Simulation summary

Calculations on InTaCSn in P3m1 (at 0.5 GPa) with PBE yield a unit cell dimension a of 3.422 Å, a unit-cell edge length c of 8.055 Å, a mass per unit volume of 8.668 g/cm³, an average distance from each atom to its closest neighbor of 2.225 Å and an average distance from the Ta site to the atoms in its nearest-neighbour shell of 1.918 Å. With r2SCAN, we obtain for Sc7InN8 in C2/m a calculated Eg^dir of 1.476 eV. Calculations on ReSSe in P3m1 with PBE+D3(BJ) yield a density of states within about 0.4 eV of the Fermi energy of 0.720 states/eV per atom. With PBE+D3(BJ), we obtain for AgNa2Sn in P63/mmc (ε = +2.25% along [0001], all other strain components zero) a calculated energy band gap of 0.00 eV. Calculations on HfO6Pb2Ti in Pmm2 ((001)-plane biaxial strain: -2%) with PBE yield a calculated Eg^dir of 2.410 eV. Calculations on Mn2CoFeGe2 in P-6m2 with PBE yield a density of states within about 0.2 eV of the Fermi energy of 0.728 states/eV per atom, a spin polarization around the Fermi energy of 1.93 % and a maximum atom-resolved spin moment of 2.318 μB. Calculations on Mo3Te8W in Pm ((001)-plane biaxial strain: +2%) with PBE+D3(BJ) yield an atomic volume of 24.6 A^3/atom. Calculations on rock-salt titanium(IV) carbide with PBEsol yield a density of states within about 0.2 eV of the Fermi energy of 0.151 states/eV per atom, a Fermi velocity averaged over the Fermi surface of 5.561 10⁵ m/s, an isotropic Young's modulus in the Voigt–Reuss–Hill (VRH) scheme of 462.3 GPa, an elastic stiffness coefficient c11 of 557.2 GPa, an elastic stiffness coefficient c12 of 121.3 GPa and an elastic stiffness coefficient c44 of 174.7 GPa. Measurements on it find a Young's modulus of 451 GPa (NaCl type, 298 K), a C11 of 512 GPa (single crystal), a C12 of 110 GPa (single crystal) and a C44 of 178 GPa (single crystal, 298 K). With r2SCAN, we obtain for MoO6Pb2Ti in Fm-3m a density of states within about 0.2 eV of the Fermi energy of 0.288 states/eV per atom and a spin polarization around the Fermi energy of 76.87 %. With LDA, we obtain for CdCs2O6Se2 in R-3m a static dielectric constant κ of 8.1. Calculations on GeN4Si2 in Cc ((001)-plane biaxial strain: -1.5%) with PET-OMat-S (machine-learned potential) yield an E_strain of 7.213 meV per atom and an average in-plane normal stress (+ tensile, − compressive) of -7.642 GPa. Calculations on Nb2O5 in Cmmm (+1% uniaxial strain along [001]) with PBE yield a hole effective mass (harmonic mean over directions) of 2.142 m₀.